First-principles data

Q: What does rev-vdW-DF2 give for the reaction NbCl5* + H* → NbCl4* + HCl* on Si-terminated NbSi2(10-12) (remark: a lower path, on which other bonds change too, may exist)?
A: The Nb-Cl distance in the transition state (breaking bond) is 2.80 Å, the Cl-H distance in the transition state (forming bond) is 1.57 Å, the magnitude of the transition state's imaginary frequency (rigid slab) is 899 cm-1, the net Bader charge on the adsorbate in the transition state is -0.95 e and the zero-point correction to the forward barrier is -0.10 eV.